Simulation summary

MgNiPt2 (Cmmm, orthorhombic) | r2SCAN | interband ε2 (3 eV): 12 | interband ε2 (5 eV): 6.0
K2Hg3F8 (C2/m, monoclinic) | r2SCAN with spin–orbit coupling | valence spin splitting: 0.00 meV | valence spin splitting coefficient α: 0.00 eV Å | conduction spin splitting: 0.00 meV | conduction spin splitting coefficient α: 0.00 eV Å
NpCr2Si2 (I4/mmm, tetragonal) | r2SCAN | energy of formation: -0.41 eV per atom
CoRh3 (Pm-3m, cubic) | r2SCAN | density: 11.5 g/cm³
Sr4HfP4 (P-43n, cubic) | r2SCAN+rVV10 | electron density of states mass: 1.0 m_e | effective density of conduction states at 300 K: 2.6e+19 per cm³ | distance to the next conduction band: 0.00 eV | hole mass: 3.0 m_e | hole density of states mass: 5.5 m_e | effective density of valence states at 300 K: 3.3e+20 per cm³
Tl4CaCd3F12 (Im-3m, cubic) | r2SCAN | electrons per atom (filled shells, F 2p): 5.7 | band centre from the valence band top (filled shells, F 2p): -2.11 eV
LiBaAlAs2 (C2/m, monoclinic) | r2SCAN | field gradient Vzz (Li): 0.04 ×10²¹ V/m² | field gradient's asymmetry (Li): 0.00 | quadrupole coupling size (Li): 0.038 MHz | highest NQR line (Li): 0.019 MHz | field gradient Vzz (Ba): -6.22 ×10²¹ V/m² | field gradient's asymmetry (Ba): 0.93
NiVF6 (P-1) | r2SCAN+U | field gradient Vzz (Ni): -1.72 ×10²¹ V/m² | field gradient's asymmetry (Ni): 0.37 | quadrupole coupling size (Ni): 6.73 MHz | highest NQR line (Ni): 3.44 MHz | field gradient Vzz (V): 11.0 ×10²¹ V/m² | field gradient's asymmetry (V): 0.08
NaGaCl2F2 (Cmcm, orthorhombic) | r2SCAN | mean Bader basin volume (Na): 9.3 Å³ | mean Bader basin volume (Ga): 9.7 Å³ | mean Bader basin volume (Cl): 32.6 Å³ | mean Bader basin volume (F): 16.9 Å³
TiAgIn2 (P4/mmm, tetragonal) | r2SCAN | permittivity at 633 nm (ε1): 8.0 | permittivity at 633 nm (ε2): 21
anorthite (CaAl2Si2O8) (P-1) | r2SCAN | distance to the next valence band: 0.00 eV
TiP3O9 (Cc, monoclinic) | r2SCAN+U | mean electron mass: 6.40 electron masses
CrV(P2O7)2 (P1, triclinic) | r2SCAN+U shifted to the HSE06 gap | theoretical onset above band gap: 0.19 eV | onset of direct absorption at 10 per μm: 2.08 eV | direct absorption at 589 nm: 15 per μm | efficiency of an ideal solar cell 0.5 μm thick by direct absorption: 22.7 %
LiMoO2(AsO4) (Pna21, orthorhombic) | r2SCAN | distance to the next valence band: 0.00 eV
La12Ru6Sn (Im-3, cubic) | r2SCAN | absorption of a small sphere in water (400 to 700 nm): 14 μm²/μm³ | absorption of a small sphere in water (700 to 1350 nm): 4.1 μm²/μm³
Li5PtO4 (P-1, triclinic) | r2SCAN | electron mass (at 13° from the normal to the ab plane): 14 m_e | electron mass (at 16° from the normal to the ac plane): 18 m_e | electron mass (at 19° from a): 32 m_e